crystal; symmetry; system; method; remark; result
W2CoAg; Pmm2, no. 25; -; r²SCAN; -; "density of states within about 0.2 eV of the Fermi level 0.794 states/eV per atom; mean Fermi velocity 3.321 10⁵ m/s"
NbS; P-6m2; +1.5% uniaxial strain along [1-100]; rev-vdW-DF2; -; "density of states within about 0.2 eV of the Fermi level 0.634 states/eV per atom; mean Fermi velocity 5.475 10⁵ m/s; energy relative to the unstrained cell 2.324 meV/atom; uniaxial stress, positive in tension 3.240 GPa"
Fe3CoN4; P-43m, no. 215; -; r²SCAN; -; density of states within about 0.2 eV of the Fermi level 0.430 states/eV per atom
MgNi2Al; P4/mmm, no. 123; -; r²SCAN; -; "density of states within about 0.2 eV of the Fermi level 0.504 states/eV per atom; mean Fermi velocity 4.836 10⁵ m/s; shear modulus (Hill average) 55.80 GPa; Young's modulus (Hill average) 145.5 GPa; elastic constant C11 171.4 GPa; elastic constant C12 97.88 GPa"
Rh6ZnPt; Cmmm, no. 65; -; GGA-PBEsol; -; "density of states within about 0.2 eV of the Fermi level 1.061 states/eV per atom; shear modulus (Hill average) 135.6 GPa; Young's modulus (Hill average) 348.6 GPa; Poisson's ratio (Hill average) 0.285; longitudinal speed of sound in a polycrystal 5.812 km/s; transverse speed of sound in a polycrystal 3.187 km/s"
Co3CuIn2; P3m1, no. 156; at p = 4.5 GPa; GAM; -; "density of states within about 0.2 eV of the Fermi level 1.067 states/eV per atom; spin polarisation near the Fermi level -68.36 %; largest spin moment on one atom 1.851 μB"
Au2CuSb; P4/mmm, no. 123; at the lattice parameters of Au2CuBi; WC; doubtful; density of states within about 0.2 eV of the Fermi level 0.283 states/eV per atom
ZrGaNi6; P4/mmm, no. 123; -; MN15-L; -; density of states within about 0.2 eV of the Fermi level 0.724 states/eV per atom
YPtPdIn; P63mc; -; r²SCAN; -; density of states within about 0.2 eV of the Fermi level 0.550 states/eV per atom
Pb2Si5C; P3m1; on the lattice of Sn2Si5C; r²SCAN; -; density of states within about 0.2 eV of the Fermi level 0.282 states/eV per atom
HfZrB4; P6/mmm, no. 191; -; DFT-LDA; -; density of states within about 0.2 eV of the Fermi level 0.100 states/eV per atom
FeCoPd6; P4/mmm, no. 123; -2.25% isotropic strain within the (001) plane; MS-B86bl; doubtful: the run may have ended in a false, metastable or unconverged electronic or spin state; "density of states within about 0.2 eV of the Fermi level 0.924 states/eV per atom; spin polarisation near the Fermi level -52.57 %; largest spin moment on one atom 3.379 μB"